## Pb₂SiS₄ [P2₁/m]
MVS results
directional harmonic mean hole mass ⟨1/m_h*⟩⁻¹: 0.543 m_0

## MgCdSi₂S₆ [R3]
DFT-r2SCAN results
directional harmonic mean hole mass ⟨1/m_h*⟩⁻¹: 0.698 m_0
highest Gamma-point phonon wavenumber of the calculated cell: 454.4 cm^-1
mixing energy relative to MgSiS₃ and CdSiS₃ in the R3̄ structure: 3.889 meV per atom

## Mg₂Hg₃Zn₃S₈ [P3m1]
DFT-PBEsol results
directional harmonic mean hole mass ⟨1/m_h*⟩⁻¹: 0.344 m_0
shear modulus (VRH average): 20.03 GPa
modulus of elasticity (Hill average): 54.41 GPa
elastic tensor component C11: 89.04 GPa
elastic tensor component C12: 50.38 GPa

## MgCd₂ZnS₄ [R3m]
DFT-r2SCAN results
directional harmonic mean hole mass ⟨1/m_h*⟩⁻¹: 0.508 m_0